According to r²SCAN+rVV10, melt-quenched amorphous IGZO (Zn:In:Ga = 44:30:26) (remark: a learned potential made the glass) has a harmonic heat capacity (500 K) of 0.507 J/(g K) and a harmonic heat capacity (600 K) of 0.522 J/(g K).

According to HSE, Mn on Al's site in amorphous Al2O3 (mean over sites) (remark: this method missed its lab check; a learned potential made the glass) has a vertical level above valence band (charge +1 to 0) of 2.91 eV, a vertical level below conduction band (charge +1 to 0) of 2.55 eV, a vertical level above valence band (charge 0 to -1) of 4.94 eV, a vertical level below conduction band (charge 0 to -1) of 0.52 eV, a vertical level above valence band (charge -1 to 0) of 1.32 eV and a vertical level below conduction band (charge -1 to 0) of 4.14 eV.

At the r²SCAN level, melt-quenched amorphous aluminum germanium silicon oxide (Al0.74Ge0.14Si0.12O1.63) (remark: a learned potential made the glass) shows a static dielectric constant of 8.364.

At the r²SCAN level, melt-quenched amorphous silicon magnesium boron oxide (Si0.63Mg0.28B0.09O1.675) (remark: a learned potential made the glass) shows a static dielectric constant of 5.565.